Calculated properties

Formula  Symmetry  Theory  Result
Na3Y3Po2Se4  R3m  r²SCAN+rVV10  ρ_calc 5.31 g/cm3; energy relative to competing phases 31 meV atom⁻¹; cohesive energy per atom 4.41 eV atom⁻¹
MnZnAs  P4/nmm, tetragonal  r2SCAN meta-GGA  maximum local moment m_max 3.63 Bohr magnetons; magnetization 0.00 T; abs((N_↑ − N_↓)/(N_↑ + N_↓)) at E_F 0.0 %; energetic preference for ferromagnetism over the lowest-lying alternative ordering -31 meV per magnetic atom
Ca(BF4)Br  R3m, rhombohedral  r2SCAN meta-GGA  ρ_calc 2.65 g/cm3
SrLaMnO4  Cmcm, orthorhombic  r²SCAN+U  formation energy -3.0 eV atom⁻¹